Formula  Case  Method  Remark  ETS (vs. free gas + empty glass) [eV]
a-SiCN:H with 39 at.% H (modeled as Si₃₆N₂₂C₂₈H₅₄)  reaction Si-CH3 + NH3 → Si-NH2 + CH4 of one molecule with one Si-CH3 bond, site-averaged over 3 representative bonds  rev-vdW-DF2 on r²SCAN+rVV10 geometries  barely checked against measurements; the glass is a bond-switching model; probably about 0.2 eV too low, to judge by coupled cluster on molecules  2.15